First-principles data

Q: What does GGA-PBEsol give for Sn3CdPb2S6 (C2/m) (-3% strain applied along the [100] axis)?
A: The ΔE vs. the undeformed cell is 6.572 meV per atom and the σ (uniaxial, tension positive) is -2.811 GPa.

Task: estimate the MACE-MPA-0 (machine-learned potential) result for AlRuBi2O6 (R-3) (+1.5% (0001) biaxial strain, out-of-plane dimension fixed).
Answer: ΔE vs. the undeformed cell 5.271 meV per atom and avg. in-plane stress (+ = tension) 4.476 GPa

Q: What does DFT-LDA give for Cr3Ge (Fm-3m) (ε_biax = +1% in the (111) plane) (remark: doubtful)?
A: The ΔE vs. the undeformed cell is 3.122 meV per atom and the avg. in-plane stress (+ = tension) is 4.275 GPa.

Q: What does GGA-PBEsol give for wolframite indium tantalate (-2% strain applied along the [100] axis)?
A: The ΔE vs. the undeformed cell is 2.138 meV per atom and the σ (uniaxial, tension positive) is -2.641 GPa.